Calculated properties

The niobium–yttrium complex (Nb_Hf–Y_Hf) in monoclinic HfO2 (charge +1, spin 1/2, about C1 symmetry, nucleus: Nb with 7 O at 1.88 to 2.24 Å, part of the defect, 3.71 Å from the atom with the most spin) was studied in DD-PBE0 on HSE06 geometries (remark: not checked against measurements; the sign means little, as η is near 1), where its ⁹³Nb quadrupolar coupling constant (CQ) equals -67.4 MHz.
Within HSE06-D3(BJ)//r²SCAN+rVV10, a neutral Ga atom on Ge's site in clean strained Ge(001)-(2×1), ε∥ = −3.0% (A = 1.20 nm² per surface cell) (remark: r2SCAN+rVV10 missed its lab check) is found to have a segregation energy from the ninth to the sixth atomic layer, negative if favourable of -0.02 eV.
Within ωB97M-V/SMD//B3LYP-D4, the aqueous cleavage of the Si-N bond of Si(NHSiH3)(NH2)2-NH2 (a cluster model of silicon nitride) by two HF (3 further explicit waters, etchant at 1 mol/L, its parts already together, associative path) (remark: this method missed its lab check; ωB97M-V's Si-N barriers are far below those from measured etch rates) is found to have a Gibbs free energy barrier at 25 °C (largest rise from the reactants or any preceding minimum, including off-path minima) of 42.6 kJ mol⁻¹ and a lg(k/s⁻¹) per bond from Eyring theory at 25 °C and c(preassociated etchant) = 1 mol/L of 5.3.
Within LAK on r²SCAN geometries, an In atom (bonded to 6 O at 2.07 to 2.45 Å) in amorphous In-Ga-O with In:Ga = 1:1 (defect-free, melt-quenched sample 7) (remark: such values missed their lab check, which had only other elements; a learned potential made the glass) is found to have a ¹¹⁵In quadrupolar coupling constant C_Q of 207 MHz.
Within r²SCAN+rVV10, the reaction Si-H + H2 → Si-H + H2 of one molecule with one Si-H bond in Si52N56H16 model of Si-rich a-SiN:H with 13% hydrogen content (at one 1.5 Å bond picked for a low transition state, with the attacked Si bonded to 1 H, 1 N and 2 Si, and the leaving H to 1 Si) (remark: this method missed its lab check on reaction energies; the glass is a bond-switching model; an exchange, so it measures only a rearrangement of the glass; the search may have missed a lower form) is found to have an energy of reaction (referenced to the free gas and pristine glass, with the byproduct desorbed to the gas phase, negative when favorable) of 0.00 eV.
Within r²SCAN, an O atom (bonded to 5 In; 3.00 Å from the defect) at an O vacancy (charge 0; the missing O was bonded to 3 In and 2 Zn; nearest metals In at 1.5 Å, In at 2.3 Å, In at 2.4 Å, Zn at 2.4 Å and Zn at 2.5 Å) in amorphous In-Ga-Zn oxide (In:Ga:Zn = 4:1:1) (remark: such values missed their lab check; a learned potential made the glass) is found to have a ¹⁷O quadrupole coupling constant (C_Q) of 0.92 MHz and an EFG asymmetry parameter η of 0.74.
the gas-phase protolysis Mo(CH2CHCH2)4 + N2H4 → Mo(CH2CHCH2)3(NH2NH) + CH3CHCH2 was studied in PBE0-D3(BJ)//ωB97X-D3(BJ) (remark: the same calculation in ωB97M-V missed its lab check on transition metals' reaction enthalpies), where its H(products) − H(reactants) at 298 K equals -45.5 kJ mol⁻¹.
Interstitial Cu at the As core of the perfect 60° dislocation in GaAs in F-43m (Burgers vector 1/2⟨110⟩, line along ⟨110⟩, glide plane (111), core structure: glide set, with a 5/7 ring and a single period, one defect per 16.0 Å of line) was studied in r²SCAN, where its dNN(Cu) at the dislocation core, q = +1 equals 2.27 Å, its net atomic charge of Cu at the dislocation core from Löwdin population analysis, charge state +1 equals 0.74 e, its separation between the most favourable binding site and the centre of the dislocation core in charge state +1 equals 0.5 Å and its excess Voronoi volume, in the undecorated dislocation core, of the lowest-energy site for defect charge +1 equals 1.1 %.